Calculated properties

hcp Cu (No. 194) / MACE-MPA-0 (machine-learned potential) / B0: 130 GPa; vs observed: Cu (Fm-3m): bulk modulus 142 GPa (0 K)
PbSi2CGe2 (No. 156) / PET-MAD-S 1.6 (machine-learned potential) / B0: 79 GPa
Ca4As2S (P3m1) / SevenNet-0 (machine-learned potential) / B0: 30 GPa
ordered NbAs0.5P0.5 (No. 8) / PET-OMAD-S (machine-learned potential) / B0: 167 GPa
CuRu3 (No. 166) / SevenNet-l3i5 (machine-learned potential) / B0: 298 GPa
HfTi5N6 (P-1) / DFT-PBE (remark: doubtful: it relaxed to a cell whose proportions differ from the given one's by over 8%) / B0: 266 GPa
PdPtSeTe (No. 25) / SevenNet-0 (machine-learned potential) / B0: 86 GPa
CuPt-ordered Ga0.5Al0.5As / DFT-PBEsol / B0: 71 GPa